Ba2RuAlO6 (#225), neutral V_{Ba}, supercell size: 30 atoms / HSEsol (remark: not the ground state) / calculated largest energy gap near the Fermi level: 0.407 eV / calculated ε(lowest unoccupied) − ε(highest occupied): 0.000 eV / net spin magnetic moment per cell: 6.998 Bohr magnetons / largest atomic spin magnetic moment: 2.007 Bohr magnetons
alpha-quartz SiO2 (#154), Li_{Si}, Li doping level: 16.7% / PBE0 (remark: doubtful: the cells may differ in a second way, such as a distortion that only some of them made, so their differences needn't come from the stated change) / calculated largest energy gap near the Fermi level: 3.754 eV [observed: undoped SiO2 (hexagonal, P3121): band gap 8.9 eV (direct)]
orthorhombic FeSi2, Tl_{Si} (site 1 of 2), 1-in-16 replacement / PBEsol / calculated largest energy gap near the Fermi level: 0.379 eV / calculated ε(lowest unoccupied) − ε(highest occupied): 0.000 eV [observed: FeSi2 (β, Cmce): band gap 0.83 eV (single crystal, indirect, p-type, extrapolated to 0 K, exciton binding energy of 12.6 meV assumed, optical absorption)]
β-Mg2Si / r²SCAN / calculated largest energy gap near the Fermi level: 0.439 eV / calculated ε(lowest unoccupied) − ε(highest occupied): 0.439 eV [observed: band gap 0.77 eV (antifluorite, 0 K, indirect)]
ordered Ba0.5Sr0.5AgTeF (#99), Cl_{F}, 1-in-8 replacement / PBEsol / calculated largest energy gap near the Fermi level: 1.384 eV / calculated ε(lowest unoccupied) − ε(highest occupied): 1.384 eV
MnS (I-4m2), Fe substituting for Mn, 1 in 16 / HSE12 (remark: doubtful) / calculated largest energy gap near the Fermi level: 3.883 eV
YHBrI (#160), neutral Y_{i}, supercell size: 28 atoms / DD-r2SCANH / calculated largest energy gap near the Fermi level: 2.629 eV / calculated ε(lowest unoccupied) − ε(highest occupied): 1.287 eV / net spin magnetic moment per cell: 3 Bohr magnetons / largest atomic spin magnetic moment: 0.762 Bohr magnetons
Mg3BN3 (P63/mmc), As substituting for Mg (4-fold site), 1 in 18 / HSE06 / calculated largest energy gap near the Fermi level: 1.927 eV / calculated ε(lowest unoccupied) − ε(highest occupied): 0.000 eV / net spin magnetic moment per cell: 1 Bohr magnetons / largest atomic spin magnetic moment: 0.131 Bohr magnetons
YTl2GaI6 (#146) / DSH / calculated largest energy gap near the Fermi level: 3.891 eV / calculated ε(lowest unoccupied) − ε(highest occupied): 3.891 eV
ordered Hf0.5Ti0.5O2 (#30), neutral V_{O} (next to 1 Hf and 2 Ti), supercell size: 24 atoms / AM05 / calculated largest energy gap near the Fermi level: 2.573 eV / calculated ε(lowest unoccupied) − ε(highest occupied): 0.449 eV [observed: Hf0.5Ti0.5O2 (orthorhombic, Pbcn): optical gap 3.42 eV (film, as deposited, indirect allowed transition, XPS Hf:Ti 0.48:0.52, optical absorption)]
Y2OS2 (#14), As_{S} (5-fold site), 1-in-16 replacement / r2SCAN+D3(BJ)-ATM / calculated largest energy gap near the Fermi level: 1.466 eV / calculated ε(lowest unoccupied) − ε(highest occupied): 0.837 eV
ordered Sc0.625In0.25Ga0.125N (#8), P_{N} (site 7 of 8), 1-in-32 replacement / AK13 / calculated largest energy gap near the Fermi level: 1.710 eV / calculated ε(lowest unoccupied) − ε(highest occupied): 1.710 eV